When Cs2Sr2PAs in P4mm is calculated with PET-OMAD-S (machine-learned potential), the formation energy from the elements is -0.79 eV per atom.

We ran PET-OMat-S (machine-learned potential) on Mg2Sn2STe3 in No. 99 and found that its formation energy from the elements is -0.56 eV per atom.

We ran DFT-HSE06 on In3Ga2Sb5 in No. 123 (remark: doubtful: it includes the strain energy of another functional's geometry) and found that its formation energy from the elements is 0.13 eV per atom.

We ran SCAN+rVV10 on TiVMo2N2 in No. 38 (remark: doubtful: it includes the strain energy of another functional's geometry) and found that its formation energy from the elements is -0.83 eV per atom.

When Mo4CuGeC2 in No. 187 is calculated with MS-B86bl, the formation energy from the elements is 0.05 eV per atom.

We ran SevenNet-0 (machine-learned potential) on Co3Ni2AgIn2 in No. 160 and found that its formation energy from the elements is 0.21 eV per atom.

We ran DFT-r2SCAN on BaSr2O3 in No. 12 and found that its formation energy from the elements is -2.88 eV per atom.

We ran RPA@r2SCAN on HfV3Al2C2 in No. 156 and found that its formation energy from the elements is -0.53 eV per atom.

When Cs2VCl5Br in No. 107 is calculated with DFT-PBEsol, the formation energy from the elements is -1.63 eV per atom.

We ran MACE-MPA-0 (machine-learned potential) on TaCoRuAl5 in Pmm2 (remark: doubtful: it relaxed to a cell whose proportions differ from the given one's by over 8%) and found that its formation energy from the elements is -0.34 eV per atom.

When Pb2MgSbAs in Cmc21 is calculated with PET-OMat-S (machine-learned potential), the formation energy from the elements is -0.14 eV per atom.

When W2N in No. 162 is calculated with MACE-MPA-0 (machine-learned potential), the formation energy from the elements is -0.14 eV per atom. In the lab, W2N (Fm-3m) shows a formation enthalpy of -17 kcal/mol (298 K).

We ran DFT (LDA) on Hg4SnSe2Te3 in No. 160 (remark: doubtful: it includes the strain energy of another functional's geometry) and found that its formation energy from the elements is -0.19 eV per atom.

We ran DFT-HSE06 on Ca2Pd2TeSeO12 in No. 5 and found that its formation energy from the elements is -1.26 eV per atom.

We ran DFT-PBEsol on LiLuNiSi in No. 216 and found that its formation energy from the elements is -0.60 eV per atom.

When Fe10SnPb in No. 12 is calculated with mBEEF (remark: doubtful: it includes the strain energy of another functional's geometry), the formation energy from the elements is 0.06 eV per atom.

When CSi5 in C222 is calculated with DFT-PBEsol, the formation energy from the elements is 0.18 eV per atom.

We ran PET-OMAD-S+D3(BJ) (machine-learned potential) on RbMg4Bi3 in P4/mmm and found that its formation energy from the elements is -0.36 eV per atom.

When BaLa2CuS5 in No. 140 is calculated with PET-OMat-S (machine-learned potential), the formation energy from the elements is -1.73 eV per atom.

We ran DFT-PBEsol on Ir3Rh3Pt2Al8 in Fmm2 (Fmm2 order with 71% unlike pairs) and found that its formation energy from the elements is -0.99 eV per atom.

We ran DFT-r2SCAN on Co2NiCuAl4 in No. 38 and found that its formation energy from the elements is -0.47 eV per atom.

We ran PET-OMAD-S (machine-learned potential) on HfTi2N2 in No. 71 and found that its formation energy from the elements is -1.71 eV per atom.

We ran DFT-r2SCAN on La3Mg4Lu in No. 123 and found that its formation energy from the elements is -0.10 eV per atom.

When MoCo in R-3m is calculated with WC (remark: not the ground state), the formation energy from the elements is 0.26 eV per atom.

When HfPt2S6 in No. 162 is calculated with LAK (remark: doubtful: it includes the strain energy of another functional's geometry), the formation energy from the elements is -0.86 eV per atom.

When YTaN2 in No. 156 (ordering with P3m1 symmetry, 25% of pairs unlike) is calculated with SCAN+rVV10 (remark: doubtful: it includes the strain energy of another functional's geometry), the formation energy from the elements is -1.49 eV per atom.

We ran DFT (LDA) on TiTaSTe3 in No. 156 (remark: doubtful: it includes the strain energy of another functional's geometry) and found that its formation energy from the elements is -0.70 eV per atom.

We ran DFT (LDA) on Hf2SiPTe2 in No. 115 and found that its formation energy from the elements is -0.87 eV per atom.

We ran r2SCAN+rVV10 on NiSnSe3 in No. 12 and found that its formation energy from the elements is -0.29 eV per atom.

We ran BEEF-vdW on Hf4FeCuP2 in No. 6 (remark: doubtful: it includes the strain energy of another functional's geometry) and found that its formation energy from the elements is -0.76 eV per atom.

When Ni3AgCu2Au2 in R3m is calculated with r2SCAN+rVV10 (remark: doubtful: it includes the strain energy of another functional's geometry), the formation energy from the elements is 0.14 eV per atom.

When Sr2Pd4As3Bi in No. 115 is calculated with optB88-vdW (remark: doubtful: it includes the strain energy of another functional's geometry), the formation energy from the elements is -0.71 eV per atom.